Calculated properties

Formula & Space group & Case & Functional & Remark & Result \\
\hline
Ag$_{11}$CuSn$_{3}$Sb & Pmm2 & neutral antimony antisite on the silver site (Sb$_\text{Ag}$) (site 5 of 6), 32-atom cell, μ$_{i}$ = μ$_{i}$(pure element) & vdW-DF2 & doubtful: it includes the strain energy of another functional's geometry & formation energy E$_{f}$ 1.96 eV \\
ScPd$_{5}$As & P4/mmm & - & r²SCAN & - & a-axis length 4.006 Å; cell parameter along the c axis 6.986 Å \\
La$_{3}$AlO & Pm$\bar{3}$m & sulfur at the oxygen position (S$_\text{O}$), 1 of 8 replaced & r²SCAN & doubtful & energy of substitution 3.22 eV \\
ZrTa$_{3}$C$_{4}$ & Pmmm & hafnium at the zirconium position (Hf$_\text{Zr}$), 1 of 4 replaced & GGA-PBEsol & - & energy of substitution -0.15 eV \\
BiTe2Br4 & P-1 & sheet, 1 layer & HISS+SOC & - & calculated band gap E$_{g}$ 1.69 eV \\
SrMgAg$_{2}$Zn$_{2}$ & P$\bar{3}$m1 & (10$\bar{1}$0) surface, 11.7 Å thick & BEEF-vdW & doubtful: it includes the strain energy of another functional's geometry & γ$_{surf}$ 0.84 J/m^2 \\
Zr$_{2}$Pt$_{2}$Se$_{7}$Te & P3m1 & tantalum at the zirconium position (Ta$_\text{Zr}$) (site 1 of 2), 1 of 6 replaced & LDA & doubtful: it includes the strain energy of another functional's geometry & energy of substitution 2.28 eV \\
Fe$_{4}$Si$_{3}$Ge & Im$\bar{3}$m & - & GGA-PBEsol & - & E$_{form}$ -0.45 eV atom⁻¹ \\
Mg4CdTe5 & R3m & neutral Te vacancy (site 1 of 5), 30-atom cell & HSE06 & - & average outward movement of the atoms coordinating the defect site -0.296 Å; largest atomic shift in the host crystal 1.052 Å \\
ZrRuAl & P$\bar{6}$2m & (10$\bar{1}$0) surface, 8.4 Å thick & r²SCAN & - & γ$_{surf}$ 1.82 J/m^2 \\
Ta$_{3}$Si$_{5}$C$_{8}$ & Pm & aluminum at the silicon position (Al$_\text{Si}$) (site 4 of 5), 1 of 10 replaced & r²SCAN & - & energy of substitution -0.88 eV \\
Mg2HgZn3Te6 & P3m1 & Br substituting for Te (site 1 of 6), 1 in 18 & GGA-PBEsol & - & calculated energy separation between the highest filled and lowest empty states 0.000 eV; calculated max. energy gap near E$_{F}$ 0.269 eV \\
MgHgS$_{2}$ & Pmc2$_{1}$ & (010) surface, 7.0 Å thick & HSE06+BSE & - & exciton binding energy (lowest direct state) 0.812 eV; excitation energy of the lowest-lying bright excitonic state 1.895 eV \\
Pt$_{4}$Ni$_{3}$Ga & I4/mmm & - & GGA-PBEsol & without LO-TO splitting & highest phonon wavenumber at q = 0 (without LO–TO splitting) 248 1/cm \\
Hf$_{6}$InSb & Pm$\bar{3}$ & bismuth at the antimony position (Bi$_\text{Sb}$), 1 of 4 replaced & WC & - & electronic DOS in a window of about ±0.4 eV centered on the Fermi energy 1.095 states/eV per atom \\
U3Au3Sn4 & I-43d & - & HSE12s & not the ground state & electronic DOS in a window of about ±0.4 eV centered on the Fermi energy 0.404 states/eV per atom; DOS spin polarization near E$_{F}$ -26.88 %; max. atomic spin moment m$_{s}$ 2.047 μ_B \\
Y$_{2}$PTe & P6$_{3}$/mmc & - & LDA & - & electronic DOS in a window of about ±0.2 eV centered on the Fermi energy 0.440 states/eV per atom \\
RbCrVCl6 & P312 & - & HSE06 & - & calculated band gap E$_{g}$ 2.06 eV \\
Tl$_{2}$HgSe$_{2}$ & Pbam & (010) surface, 17.1 Å thick & r²SCAN & - & γ$_{surf}$ 0.25 J/m^2 \\
Pb4SnSe2Te3 & Imm2 & - & HSE06 & - & mean atomic volume 32.1 Å³/atom \\
ScZrTiAl & P4/nmm & (100) surface, 4.2 Å thick & MS1 & - & electronic DOS in a window of about ±0.2 eV centered on the Fermi energy 1.370 states/eV per atom \\
Ga$_{3}$Al$_{2}$N$_{2}$Sb$_{3}$ & Cm & (010) surface, 5.7 Å thick & HSE06 & doubtful: it includes the strain energy of another functional's geometry & γ$_{surf}$ 0.24 J/m^2 \\
AgCuTl$_{2}$Cl$_{6}$ & I4/mmm & lead at the thallium position (Pb$_\text{Tl}$), 1 of 8 replaced & HSE12s & - & electronic DOS in a window of about ±0.4 eV centered on the Fermi energy 0.227 states/eV per atom \\
W$_{4}$Ni$_{9}$ & R$\bar{3}$m & (10$\bar{1}$1) surface, 3.9 Å thick & r²SCAN+rVV10 & - & vacuum work function 4.90 eV \\